Computed values

Q: What does DFT-HSE06 give for tetragonal Lu2Sr2O5 in P4/mmm, No. 123?
A: The calculated minimum direct band gap is 3.838 eV and the m_h* (harmonic average over directions) is 1.308 m_e.

Q: What does HSEsol give for monoclinic C28H14O6 in P21/c, No. 14?
A: The calculated minimum direct band gap is 1.012 eV.

Task: estimate the HLE16 result for rhombohedral Zn3Be2S3Te2 in R3m, No. 160 (+1.8% shear strain between [0001] and [1-100]).
Answer: calculated minimum direct band gap 1.672 eV

Task: estimate the DFT-PBEsol result for tetragonal Na2H4InO4Cl in P4/nmm, No. 129.
Answer: calculated minimum direct band gap 3.374 eV